Simulation summary

[SevenNet-l3i5 (machine-learned potential)] Al2Ti2O7 (space group C2/c) (remark: doubtful: it relaxed to a cell whose proportions differ from the given one's by over 8%): shear modulus (Hill average) = 31.77 GPa, Young's modulus (Hill average) = 83.95 GPa, Poisson's ratio (Hill average) = 0.321, longitudinal speed of sound in a polycrystal = 6.224 km/s, transverse speed of sound in a polycrystal = 3.195 km/s, elastic Debye temperature = 456.8 K
[SevenNet-0+D3(BJ) (machine-learned potential)] Al₂InN₇Sc₄ (space group R-3m): shear modulus (Hill average) = 110.2 GPa, Young's modulus (Hill average) = 286.9 GPa, elastic constant C11 = 386.0 GPa, elastic constant C12 = 196.4 GPa, elastic constant C13 = 147.0 GPa, elastic constant C33 = 421.1 GPa
[DFT-r2SCAN] Ge₇Sn (space group P-4m2): shear modulus (Hill average) = 46.89 GPa, Young's modulus (Hill average) = 113.6 GPa, elastic constant C11 = 133.5 GPa, elastic constant C12 = 20.97 GPa, elastic constant C13 = 42.12 GPa, elastic constant C33 = 112.9 GPa
[r²SCAN+rVV10] Se₂Sn₃Te (space group P-3m1), on the lattice of Ge3Se2Te: shear modulus (Hill average) = 32.11 GPa, Young's modulus (Hill average) = 86.51 GPa, Poisson's ratio (Hill average) = 0.347
[MACE-MPA-0 (machine-learned potential)] Ca₄O₁₁Zr₄ (space group Amm2): shear modulus (Hill average) = 43.48 GPa, Young's modulus (Hill average) = 115.7 GPa, Poisson's ratio (Hill average) = 0.331, longitudinal speed of sound in a polycrystal = 6.353 km/s, transverse speed of sound in a polycrystal = 3.196 km/s, elastic Debye temperature = 438.6 K
[MACE-MPA-0 (machine-learned potential)] CuK₅O₂Pt (space group P4/mmm): shear modulus (Hill average) = 11.09 GPa, Young's modulus (Hill average) = 27.87 GPa, elastic constant C11 = 33.99 GPa, elastic constant C12 = 6.23 GPa, elastic constant C13 = 9.33 GPa, elastic constant C33 = 61.03 GPa
[SevenNet-l3i5 (machine-learned potential)] Ga₂LiSc₂ (space group P4/mbm) (remark: doubtful: it relaxed to a cell whose proportions differ from the given one's by over 8%): shear modulus (Hill average) = 21.72 GPa, Young's modulus (Hill average) = 58.48 GPa, elastic constant C11 = 83.63 GPa, elastic constant C12 = 42.58 GPa, elastic constant C13 = 60.96 GPa, elastic constant C33 = 77.88 GPa
[SevenNet-l3i5 (machine-learned potential)] Ni₇Ta (space group P-6m2): shear modulus (Hill average) = 65.35 GPa, Young's modulus (Hill average) = 177.6 GPa, elastic constant C11 = 304.6 GPa, elastic constant C12 = 181.9 GPa, elastic constant C13 = 145.4 GPa, elastic constant C33 = 333.1 GPa